{"compound": "gaseous CoCp(CO)(SMe2)", "system": "name: carbonyl(cyclopentadienyl)(dimethyl sulfide)cobalt", "method": "ωB97X-D3(BJ)", "remark": "a ground state's spin is unsure", "shortest central atom–ligand distance d(Co–C) [Å]": 1.725, "maximum Co–C distance (central atom to ligand) [Å]": 2.108, "r(Co-S) [Å]": 2.160, "carbon–cobalt–cyclopentadienyl angle [°]": 137, "C–Co–S angle [°]": 94, "∠(Cp_cent–Co–S) [°]": 129}